DFT results

Ba2SnTiO6 (barium tin titanium oxide) [Amm2, orthorhombic], uniaxially strained by +1% along [001]
functional: PBEsol
distance from tin to the furthest atom in its first coordination sphere: 2.076 angstrom
mean lateral strain ε_lat: -0.180 %

SnWO5 (tin tungsten oxide) [Cc, monoclinic], uniaxially strained by -2% along [010]
functional: r2SCAN
distance from tin to the furthest atom in its first coordination sphere: 2.237 angstrom
mean lateral strain ε_lat: 0.549 %

SnSi11 (tin silicide) [C222, orthorhombic], +0.75% biaxial strain parallel to (001)
functional: r2SCAN
distance from tin to the furthest atom in its first coordination sphere: 2.824 angstrom
(001) out-of-plane strain: -0.503 %

SnSiGeO6 [P1, triclinic], +2.4% biaxial strain parallel to (010)
functional: PBEsol
distance from tin to the furthest atom in its first coordination sphere: 1.952 angstrom
(010) out-of-plane strain: -2.365 %

SnSi5C6 [C2, monoclinic], under 20 GPa pressure
functional: r2SCAN
distance from tin to the furthest atom in its first coordination sphere: 2.077 angstrom
volumetric strain: -7.826 %

ordered Sn0.5Ge0.5O2 [Cmmm, orthorhombic]
functional: PBE
distance from tin to the furthest atom in its first coordination sphere: 2.108 angstrom

ordered Sn0.5Si0.5O2 [Cmmm, orthorhombic], +1.5% biaxial strain parallel to (010)
functional: PBEsol
distance from tin to the furthest atom in its first coordination sphere: 2.074 angstrom

ordered Sn0.5Ge0.5 [I212121, orthorhombic]
functional: PBEsol
distance from tin to the furthest atom in its first coordination sphere: 2.786 angstrom

Sn5Ge7 (tin germanide) [C2, monoclinic], -1.5% biaxial strain parallel to (010)
functional: r2SCAN
distance from tin to the furthest atom in its first coordination sphere: 2.865 angstrom
(010) out-of-plane strain: 0.963 %

Cu2CdSnTe2S2 [Fmm2, orthorhombic]
functional: PBEsol
distance from tin to the furthest atom in its first coordination sphere: 2.745 angstrom